{"formula": "RaIr2O6", "sg": "P-31m, #162", "xc": "DFT-r2SCAN", "E_hull [meV per atom]": 0.0, "cohesive energy per atom [eV/atom]": 5.02, "density [g cm⁻³]": 8.33, "ΔEf with SOC [eV/atom]": -1.425}
{"formula": "Y2PtCu", "sg": "Pmc21, #26", "xc": "DFT-r2SCAN", "density of states at the Fermi level [per eV per atom]": 0.59}
{"formula": "LaRu2Sb2", "sg": "P4/nmm, #129", "case": "121Sb Mössbauer spectrum", "xc": "DFT-r2SCAN", "site-averaged isomer shift δIS (rel. to InSb) [mm/s]": 2.11}
{"formula": "Ni2Cu8Zn", "sg": "C2/m, #12", "xc": "DFT-r2SCAN", "interband contribution to ε2 at 3 eV": 9.0, "interband contribution to ε2 at 5 eV": 7.9}
{"formula": "C16H13NO4", "sg": "P-1, #2", "xc": "r²SCAN+rVV10", "NN C–H separation [angstrom]": 1.08, "NN O–N separation [angstrom]": 1.22, "NN C–O separation [angstrom]": 1.23, "nearest-neighbour spacing d(C–C) [angstrom]": 1.35}
{"formula": "TaNi4Cu", "sg": "F-43m, #216", "xc": "DFT-r2SCAN", "bare intraband plasma frequency ħω_p [eV]": 3.12, "lowest plasmon frequency [eV]": 15.73, "−ε′/ε″ (633 nm)": 0.44, "solar energy absorption of an opaque layer [%]": 36, "fraction of daylight transmitted by a 10-nm-thick film [%]": 23, "mean interband ε″ (800–2500 nm)": 67}
{"formula": "RbKMnO4", "sg": "Pnma, #62", "xc": "r²SCAN+U", "mean atomic volume [Å³ per atom]": 17.2}
{"formula": "SrMg2Al9", "sg": "R-3m, #166", "xc": "DFT-r2SCAN", "volume-normalized absorption cross section of a small nanosphere in water (400–700 nm) [μm²/μm³]": 7.6, "volume-normalized absorption cross section of a small nanosphere in water (700–1350 nm) [μm²/μm³]": 2.0}
{"formula": "CaPd4Si2", "sg": "P42/mnm", "xc": "DFT-r2SCAN", "volume-normalized absorption cross section of a small nanosphere in water (400–700 nm) [μm²/μm³]": 22, "volume-normalized absorption cross section of a small nanosphere in water (700–1350 nm) [μm²/μm³]": 5.0}
{"formula": "ScMgCd2", "sg": "Fm-3m, #225", "xc": "DFT-r2SCAN", "bare intraband plasma frequency ħω_p [eV]": 5.23, "lowest plasmon frequency [eV]": 9.79, "−ε′/ε″ (633 nm)": 0.06, "solar energy absorption of an opaque layer [%]": 43, "fraction of daylight transmitted by a 10-nm-thick film [%]": 36, "mean interband ε″ (800–2500 nm)": 24}
{"formula": "SrLa2Fe2O7", "sg": "I4mm, #107", "xc": "DFT-HSE06", "calculated bandgap [eV]": 3.64}
{"formula": "calcium sulfate (CaSO4)", "sg": "I41/amd, #141", "xc": "r²SCAN shifted to the HSE06 gap", "n∞": 1.63, "optical permittivity ε_opt": 2.67, "n(589 nm)": 1.64, "optical anisotropy Δn in the long-wavelength limit": 0.056, "birefringence Δn at 589 nm": 0.058, "Abbe's number": 81, "measured": "CaSO4 (anhydrite, Cmcm): refractive index 1.575, electronic permittivity 2.5 (polycrystal, at optical frequencies), size of the birefringence 0.044 (at 589 nm, gamma minus alpha)"}
{"formula": "Ba2Zn7Ga", "sg": "P-4m2", "xc": "DFT-r2SCAN", "nearest-neighbour spacing d(Zn–Zn) [angstrom]": 2.59, "NN Zn–Ga separation [angstrom]": 2.61, "NN Ba–Zn separation [angstrom]": 3.46}
{"formula": "Ba4Bi2S", "sg": "I4/mmm", "xc": "r²SCAN+rVV10", "electric field gradient Vzz at Bi [×10²¹ V/m²]": -32.2, "electric field gradient asymmetry η at the bismuth nucleus": 0.00, "absolute value of the nuclear quadrupole coupling constant of bismuth [MHz]": 328, "highest-frequency Bi NQR line [MHz]": 54.7, "electric field gradient Vzz at S [×10²¹ V/m²]": 4.98, "electric field gradient asymmetry η at the sulfur nucleus": 0.00}
{"formula": "LiMoO2", "sg": "R-3m", "xc": "r²SCAN+U", "mean atomic volume [Å³ per atom]": 10.2}
{"formula": "Y3Sc4S8", "sg": "C2/m, #12", "xc": "DFT-r2SCAN", "density of states at the Fermi level [per eV per atom]": 0.39}
{"formula": "Ba5RhBi2", "sg": "Pbam, #55", "xc": "r²SCAN+rVV10", "Fermi-level DOS projected onto Ba 5d orbitals (per eV per Ba atom)": 0.23, "Fermi-level DOS projected onto Rh 4d orbitals (per eV per Rh atom)": 0.093, "Fermi-level DOS projected onto Bi 6s orbitals (per eV per Bi atom)": 0.001, "Fermi-level DOS projected onto Bi 6p orbitals (per eV per Bi atom)": 0.026}
{"formula": "Na4La3CeSe8", "sg": "R-3m", "xc": "r²SCAN+rVV10", "magnetization [T]": 0.026}
{"formula": "CaAuGa3", "sg": "I4mm, #107", "xc": "DFT-r2SCAN", "density of states at the Fermi level [per eV per atom]": 0.33}
{"formula": "TiWB", "sg": "Fmmm, #69", "xc": "DFT-r2SCAN", "formation energy from the elements [eV/atom]": -0.54}
{"formula": "La6CoPtIn2", "sg": "P-1", "xc": "DFT-r2SCAN", "Pt 5d electron count per atom (filled states)": 8.8, "centre of gravity of the occupied Pt 5d states with respect to the Fermi energy [eV]": -4.21, "In 5s electron count per atom (filled states)": 1.3, "centre of gravity of the occupied In 5s states with respect to the Fermi energy [eV]": -4.99, "In 5p electron count per atom (filled states)": 2.4, "centre of gravity of the occupied In 5p states with respect to the Fermi energy [eV]": -0.91}
{"formula": "potassium oxopentachlororhenate(V) (K2ReOCl5)", "sg": "Pnma, #62", "xc": "r²SCAN+rVV10", "K 3p electron count per atom (filled states)": 6.0, "occupied K 3p band center relative to the valence band maximum [eV]": -13.19, "Re 5d electron count per atom (filled states)": 4.7, "occupied Re 5d band center relative to the valence band maximum [eV]": -4.26, "O 2p electron count per atom (filled states)": 4.4, "occupied O 2p band center relative to the valence band maximum [eV]": -5.69}
{"formula": "Fe3NiPt6", "sg": "P21/m, #11", "xc": "DFT-r2SCAN", "net spin moment [μB per atom]": 1.33}
{"formula": "Ca5Sb4", "sg": "Cmce, #64", "xc": "r²SCAN+rVV10", "average partial charge on calcium by Bader partitioning [e]": 1.39, "average partial charge on antimony by Bader partitioning [e]": -1.74}